Q: What does r2SCAN give for Zr$_{3}$Rh$_{2}$IrGa$_{3}$ (#189)?
A: The principal component of the electric field gradient at the zirconium site is -1.44 ×10²¹ V/m², the asymmetry parameter of the electric field gradient at Zr is 0.43, the Zr quadrupolar coupling constant C$_{Q}$ (absolute value) is 6.11 MHz, the highest zero-field quadrupole resonance frequency of the Zr nuclei is 1.77 MHz, the principal component of the electric field gradient at the rhodium site is 16.2 ×10²¹ V/m² and the asymmetry parameter of the electric field gradient at Rh is 0.00.

Task: estimate the r2SCAN result for Ti12NiZn3 (P4/mmm).
Answer: principal component of the electric field gradient at the nickel site 0.35 ×10²¹ V/m², asymmetry parameter of the electric field gradient at Ni 0.00, Ni quadrupolar coupling constant C$_{Q}$ (absolute value) 1.38 MHz and highest zero-field quadrupole resonance frequency of the Ni nuclei 0.692 MHz

Q: What does r2SCAN+U+rVV10 give for CuMn$_{2}$Br$_{6}$ (#72)?
A: The principal component of the electric field gradient at the copper site is -12.2 ×10²¹ V/m², the asymmetry parameter of the electric field gradient at Cu is 0.01, the Cu quadrupolar coupling constant C$_{Q}$ (absolute value) is 64.7 MHz, the highest zero-field quadrupole resonance frequency of the Cu nuclei is 32.4 MHz, the principal component of the electric field gradient at the manganese site is 2.12 ×10²¹ V/m² and the asymmetry parameter of the electric field gradient at Mn is 0.42.

Q: What does r2SCAN give for LaYMg$_{2}$ (#123)?
A: The principal component of the electric field gradient at the magnesium site is 0.61 ×10²¹ V/m², the asymmetry parameter of the electric field gradient at Mg is 0.75, the Mg quadrupolar coupling constant C$_{Q}$ (absolute value) is 2.94 MHz and the highest zero-field quadrupole resonance frequency of the Mg nuclei is 0.811 MHz.

Task: estimate the r2SCAN result for TiTaB$_{4}$ (#119).
Answer: principal component of the electric field gradient at the titanium site -0.64 ×10²¹ V/m², asymmetry parameter of the electric field gradient at Ti 0.00, Ti quadrupolar coupling constant C$_{Q}$ (absolute value) 3.85 MHz, highest zero-field quadrupole resonance frequency of the Ti nuclei 0.825 MHz, principal component of the electric field gradient at the tantalum site -6.68 ×10²¹ V/m² and asymmetry parameter of the electric field gradient at Ta 0.00

Task: estimate the r2SCAN result for MgRuSn (I4mm).
Answer: principal component of the electric field gradient at the magnesium site -0.13 ×10²¹ V/m², asymmetry parameter of the electric field gradient at Mg 0.00, Mg quadrupolar coupling constant C$_{Q}$ (absolute value) 0.623 MHz, highest zero-field quadrupole resonance frequency of the Mg nuclei 0.187 MHz, principal component of the electric field gradient at the ruthenium site -7.78 ×10²¹ V/m² and asymmetry parameter of the electric field gradient at Ru 0.00

Task: estimate the r2SCAN+rVV10 result for KSbSeS (#2).
Answer: principal component of the electric field gradient at the potassium site 1.33 ×10²¹ V/m², asymmetry parameter of the electric field gradient at K 0.31, K quadrupolar coupling constant C$_{Q}$ (absolute value) 1.94 MHz, highest zero-field quadrupole resonance frequency of the K nuclei 0.987 MHz, principal component of the electric field gradient at the antimony site -23.1 ×10²¹ V/m² and asymmetry parameter of the electric field gradient at Sb 0.75

Task: estimate the r2SCAN+U result for SrCd2CoF8 (P2/m).
Answer: principal component of the electric field gradient at the strontium site -0.75 ×10²¹ V/m², asymmetry parameter of the electric field gradient at Sr 0.56, Sr quadrupolar coupling constant C$_{Q}$ (absolute value) 5.50 MHz, highest zero-field quadrupole resonance frequency of the Sr nuclei 0.894 MHz, principal component of the electric field gradient at the cadmium site 2.05 ×10²¹ V/m² and asymmetry parameter of the electric field gradient at Cd 0.35